At the HSE06 level, tetragonal Mo2PtTi3 in P4/mmm shows a computed band-gap energy of 0.00 eV.

According to GAM, tetragonal PtTi2 in I4/mmm has a formation energy from the elements of -0.56 eV per atom.

At the PBEsol level, TaMo2N in Cmmm shows an atomic volume of 13.6 Å^3/atom.

According to HSE12s, layered LiMoO2 in R-3m has an atomic volume of 8.7 Å^3/atom.